Computed values

PBEsol run on In5P4As [Cm], neutral In vacancy (site 4 of 5), 30-atom cell finished: computed largest spacing between adjacent energy levels near the Fermi level = 0.417 eV, computed E_LUMO − E_HOMO = 0.000 eV
PBEsol run on RuNi [R-3m], neutral B interstitial defect, 32-atom cell finished: density of electronic states g(E) within roughly 0.4 eV on either side of the Fermi level = 1.331 states/eV per atom
r2SCAN run on CdPbO2 [P4mm] finished: m_e* = 0.35 m_0
PBEsol run on zinc germanium dinitride [R3m], (11-20) slab, 4.8 Å film (remark: doubtful: it includes the strain energy of another functional's geometry) finished: surface energy = 1.45 J m⁻²